Calculations on RbAg₂TaTe₄ (#40) with r²SCAN+rVV10 yield a modulus of the tantalum nuclear quadrupole coupling e²Qq/h of 317 MHz and a highest zero-field quadrupole resonance frequency of the Ta nuclei of 64.0 MHz.